First-principles data

crystal; space group; method; remark; mixing energy relative to Li₂Ca₂PAs and Li₂Ca₂SbAs in the Pmm2 structure [meV per atom]
Li4Ca4SbPAs2; Fmm2; DFT-PBE; doubtful: the cell and its end members may not have kept one structure; 9.209